unsupported 7-cation-layer slab model of the rutile (P42/mnm) TiO2 (001) surface, clean surface | HSE06 on r2SCAN+rVV10 geometries (remark: not checked against measurements; these methods wrongly put other TiO2 phases below rutile) | total energy referenced to the bulk rutile structure (space group P42/mnm) 595.6 meV per cation